{"compound": "PtPdGeSi", "space_group": "Pm, No. 6", "method": "DFT (PBEsol)", "average Pd-site bond length (10 nearest neighbors) [Å]": 2.693}